Calculated properties

formula & space group & system & method & formation energy [eV per atom] \\
\hline
Rb$_3$Fe$_2$GaO$_6$ & P2$_1$ & - & HSE06 & -1.78 \\
NaLaAu2As2 & Pnnm & - & r2SCAN+rVV10 & -0.84 \\
CrTa$_{17}$N$_9$ & Cm & - & r²SCAN & -0.89 \\
CsTlMnCl$_6$ & F$\bar{4}$3m & - & HSE06 & -1.29 \\
SbI & C2/m & spin-restricted & r2SCAN+rVV10 & -0.22 \\
NaV(SO$_4$)F$_2$ & Pccn & - & r2SCAN+U & -2.33 \\
A15 W$_3$Si & - & - & r²SCAN & -0.05 \\
NbNi$_2$Pd$_9$ & P$\bar{3}$m1 & - & r²SCAN & -0.14 \\